Simulation summary

Within r2SCAN meta-GGA, CeHf₃N₄ [R3̄m, #166] is found to have a theoretical density of 12.12 g cm⁻³, an energy relative to competing phases of 2 meV/atom, an atomisation energy per atom of 7.17 eV atom⁻¹ and a N(E_F) of 0.39 per eV per atom.